DFT results

formula & case & theory & remark & ¹⁷O quadrupolar coupling constant C_Q [MHz] \\
\hline
amorphous InGaZnO4 of low density (5.24 g/cm³) & O atom (bonded to 2 In and 1 Ga; 2.79 Å from the defect) at an O vacancy holding one H (charge -1; as H on metal; the missing O was bonded to 2 Ga and 1 Zn; nearest metals Zn at 1.5 Å, Ga at 1.7 Å, Ga at 2.1 Å, In at 3.3 Å and In at 3.8 Å) & LAK on r2SCAN geometries & such values missed their lab check; a learned potential made the glass; metals trap two of the electrons, and in HSE06 such forms are almost never as stable as charge +1 & 3.29 \\